We ran PBEsol on TaTi3V4Si4 (tantalum titanium vanadium silicide) in I4mm (remark: doubtful) and found that its mixing energy relative to TaVSi and TiVSi in the P4/nmm structure is -15.29 meV/atom.